Computed values

Crystal & System & Functional & Remark & Core-level Ta 4f7/2 binding-energy shift (relative to the substrate's own line) [eV] \\
\hline
distorted cubic TaN(100) without adsorbates & surface Ta atom (bonded to 5 N, and to As of the adsorbate; 0.6 Å below the adsorbate-free surface's top heavy atom) beside intact adsorbed AsH3, surface coverage 0.65 nm⁻² & RPBE ΔSCF on r2SCAN+rVV10 geometries & its lab check passed, but had no case like this; the thin slab distorts; the surface is metastable, as it has a lower form; the slab is probably too thin, so it may be 0.4 eV off; at best metastable, as a reacted form is lower & -0.24 \\